{"formula": "HfTiZr2O8", "sg": "P1", "xc": "DFT (PBE)", "mixing energy relative to HfZrO4 and TiZrO4 in the Pc structure [meV/atom]": 13.26}